DFT results

PBE0-D3(BJ)//ωB97X-D3(BJ) gives the gas-phase ion-pair formation e⁻ + Hf(NEt2)2 → Hf(NEt2)⁺ + NEt2⁻ + e⁻ (remark: not checked against measurements) a 0 K thermochemical limit for the reaction of 8.77 eV.
r2SCAN-D4//ωB97X-D3(BJ) predicts that e + InH₂(NH₃) → H + InH(NH₃)+ + 2e (dissociative ionization, gas phase) (remark: not checked against measurements) has a 0 K thermochemical limit for the reaction of 8.55 eV.
B2GP-PLYP-D3(BJ)//ωB97X-D3(BJ) predicts that the gas-phase dissociative ionization e⁻ + ReF3 → ReF2⁺ + F + 2 e⁻ (remark: not checked against measurements) has a 0 K thermochemical limit for the reaction of 13.83 eV.
B2GP-PLYP-D3(BJ)//ωB97X-D3(BJ) gives the gas-phase ion-pair formation e⁻ + AlMe2(NEt2) → AlMe(NEt2)⁺ + CH3⁻ + e⁻ (remark: not checked against measurements) a 0 K thermochemical limit for the reaction of 9.27 eV.
CCSD(T)//ωB97X-D3(BJ) gives the gas-phase dipolar dissociation e⁻ + CH₂NH₂ → NH₂⁻ + CH₂⁺ + e⁻ (parent molecule: aminomethyl radical) (remark: not checked against measurements) a 0 K thermochemical limit for the reaction of 13.90 eV.
ωB97M-V//ωB97X-D3(BJ) gives the gas-phase dissociative electron attachment e⁻ + EtPO3H2 → CH3CH2P(O)OH + OH⁻ (parent molecule: ethylphosphonic acid) (remark: not checked against measurements) a 0 K thermochemical limit for the reaction of 3.42 eV.
ωB97M-V//ωB97X-D3(BJ) gives the gas-phase dissociative ionization e⁻ + Sb(NMe2)3 → Sb(NMe2)2 + NMe2⁺ + 2 e⁻ (remark: not checked against measurements; a ground state's spin is unsure; the ion is taken intact, though it has a lower isomer) a 0 K thermochemical limit for the reaction of 11.15 eV.
PBE0-D3(BJ)//ωB97X-D3(BJ) gives the gas-phase ion-pair formation e⁻ + MoO2MeCl → MoO2Cl⁻ + CH3⁺ + e⁻ (remark: not checked against measurements; a ground state's spin is unsure) a 0 K thermochemical limit for the reaction of 10.47 eV.
ωB97M-V//ωB97X-D3(BJ) predicts that dissociative electron capture by gaseous VO₂(OH) to give VO(OH) + O⁻ (remark: not checked against measurements; unsure, as CCSD(T) disagrees) has a 0 K thermochemical limit for the reaction of 3.78 eV.
ωB97M-V//ωB97X-D3(BJ) gives the gas-phase dissociative ionization e⁻ + c-C4H2F4 → C4H2F3 (SMILES F[C]1C=CC1(F)F) + F⁺ + 2 e⁻ (parent molecule: 3,3,4,4-tetrafluorocyclobutene) a 0 K thermochemical limit for the reaction of 22.35 eV.
CCSD(T)//ωB97X-D3(BJ) gives the gas-phase dissociative electron attachment e⁻ + AlH2(NMe2) → AlH2 + NMe2⁻ (remark: not checked against measurements) a 0 K thermochemical limit for the reaction of 3.62 eV.
ωB97M-V//ωB97X-D3(BJ) predicts that the gas-phase dissociative electron attachment e⁻ + Et2O → CH3CH2OCH2⁻ + CH3 (parent molecule: diethyl ether) (remark: not checked against measurements) has a 0 K thermochemical limit for the reaction of 3.77 eV.